First-principles data

| compound | space group | case | theory | remark | result |
|---|---|---|---|---|---|
| ordered Sr0.5Ca0.5IBr | P-1 | - | DFT (PBEsol) | - | enthalpy of formation -2.03 eV/atom |
| half-Heusler TaPtGa | - | - | WC | doubtful | harmonic mean of the directional hole effective masses 0.249 m0 |
| Y2Pt2Au | Immm | - | hybrid DFT (HSE06) | - | calculated band gap Eg 0.00 eV |
| ordered CuGaSe0.5Te1.5 | C2 | (001) biaxial strain, ε∥ = -3.6%, ε⊥ = 0 | hybrid DFT (HSE06) | without LO-TO splitting | top zone-centre optical mode 254 cm-1 |